DFT results

When a two-dimensional (2D) nanosheet of WS2 (+3% uniaxial strain along the shortest lattice vector) is calculated with DFT-PBEsol, the near-Fermi-level density of states (DOS, window half-width ≈ 0.2 eV) is 0.275 states/eV per atom, the elastic strain energy is 8.766 meV per atom and the uniaxial stress (tension positive) is 3.009 N/m.